DFT results

Formula	Space group	Case	experiment	Theory	Remark	Result
Ca7AgGe7(PF6)F42	R3	-	-	r²SCAN	-	D_calc 3.42 g cm⁻³; energy relative to the most stable decomposition products 20 meV per atom; cohesive energy 4.58 eV/atom
ordered Ga0.5Al0.5Te	P-1	-	-	r2SCAN+rVV10	-	average volume per atom 31 Å³/atom
Rb3TeF	Pm-3m	-	-	r2SCAN+rVV10	-	bulk modulus K 23 GPa
C-type AlP3O9	-	interstitial Cu	-	the study of a defect (r2SCAN, against HSE06's band edges)	-	formation energy of the defect with the Fermi level at mid-gap, under growth conditions that favour it 2.23 eV; mid-gap formation enthalpy ΔHf of the Cu interstitial (Δμ_Cu = 0 relative to the element) 2.23 eV
Al13Na3Te20 (11-20)	R3	-	-	r2SCAN+rVV10	may be polar	E_surf 0.4 J m-2
InPd4Mn (001)	P2_1/m	-	-	RPBE	-	Ead of O using RPBE 1.77 eV; ΔE_CO* (RPBE) -0.87 eV; ΔE_O* − ΔE_CO* from RPBE 2.64 eV
ScAuS2	R-3m	-	-	r2SCAN+rVV10	-	bulk modulus K 73 GPa
Ga2S3	P-31m	-	Ga2S3 (Cc): band gap 3.2 eV	HSE	-	calculated band-gap energy 2.2 eV